crystal & space group & theory & result \\
\hline
Li3TlTiSe4 & P-43m, No. 215 & r2SCAN+rVV10 & average Bader volume per Li atom 4.1 Å³; average Bader volume per Tl atom 37.7 Å³; average Bader volume per Ti atom 10.9 Å³; average Bader volume per Se atom 47.7 Å³ \\
MgRhSb & Pnma & DFT (r2SCAN) & average Bader volume per Mg atom 6.6 Å³; average Bader volume per Rh atom 23.1 Å³; average Bader volume per Sb atom 28.5 Å³ \\
MgCoRhSi & F-43m, No. 216 & DFT (r2SCAN) & average Bader volume per Mg atom 4.5 Å³; average Bader volume per Co atom 13.3 Å³; average Bader volume per Rh atom 18.9 Å³; average Bader volume per Si atom 13.0 Å³ \\
CsLiCeS3 & P21/m, No. 11 & r2SCAN+rVV10 & average Bader volume per Cs atom 37.9 Å³; average Bader volume per Li atom 3.5 Å³; average Bader volume per Ce atom 18.7 Å³; average Bader volume per S atom 35.0 Å³ \\
La3YRu8P8 & P4/mmm, No. 123 & DFT (r2SCAN) & average Bader volume per La atom 21.6 Å³; average Bader volume per Y atom 14.2 Å³; average Bader volume per Ru atom 16.3 Å³; average Bader volume per P atom 17.0 Å³ \\
Ra2SiPo2S2 & P21/m, No. 11 & r2SCAN+rVV10 & average Bader volume per Ra atom 31.7 Å³; average Bader volume per Si atom 12.0 Å³; average Bader volume per Po atom 51.0 Å³; average Bader volume per S atom 31.9 Å³ \\
YZr2Zn6 & P6/mmm, No. 191 & DFT (r2SCAN) & average Bader volume per Y atom 15.4 Å³; average Bader volume per Zr atom 16.4 Å³; average Bader volume per Zn atom 18.7 Å³ \\
Pd12GaBi3 & P4/mmm, No. 123 & DFT (r2SCAN) & average Bader volume per Pd atom 16.4 Å³; average Bader volume per Ga atom 12.4 Å³; average Bader volume per Bi atom 18.7 Å³ \\
SrAgSn3 & I4mm, No. 107 & DFT (r2SCAN) & average Bader volume per Sr atom 22.2 Å³; average Bader volume per Ag atom 25.4 Å³; average Bader volume per Sn atom 31.0 Å³ \\
Zn16Al13 & I-43m, No. 217 & DFT (r2SCAN) & average Bader volume per Zn atom 17.0 Å³; average Bader volume per Al atom 14.4 Å³ \\
C20H28AuS6 & P-1, No. 2 & r2SCAN+rVV10 & average Bader volume per Au atom 21.4 Å³; average Bader volume per C atom 9.2 Å³; average Bader volume per H atom 6.8 Å³; average Bader volume per S atom 25.3 Å³ \\
TmNi2Al3 & P6/mmm, No. 191 & DFT (r2SCAN) & average Bader volume per Tm atom 15.5 Å³; average Bader volume per Ni atom 23.1 Å³; average Bader volume per Al atom 10.1 Å³ \\
Ni2IrSi & P4/mmm, No. 123 & DFT (r2SCAN) & average Bader volume per Ni atom 10.0 Å³; average Bader volume per Ir atom 16.9 Å³; average Bader volume per Si atom 9.7 Å³ \\
Ba2MgAu4Sb3 & P-4m2, No. 115 & r2SCAN+rVV10 & average Bader volume per Ba atom 26.7 Å³; average Bader volume per Mg atom 8.0 Å³; average Bader volume per Au atom 28.7 Å³; average Bader volume per Sb atom 26.7 Å³ \\
La6C2NSe3 & C2/m, No. 12 & DFT (r2SCAN) & average Bader volume per La atom 22.0 Å³; average Bader volume per C atom 21.9 Å³; average Bader volume per N atom 19.1 Å³; average Bader volume per Se atom 31.9 Å³ \\
bismuth orthotantalate & Pnc2, No. 30 & DFT (r2SCAN) & average Bader volume per Bi atom 17.7 Å³; average Bader volume per Ta atom 9.6 Å³; average Bader volume per O atom 13.7 Å³ \\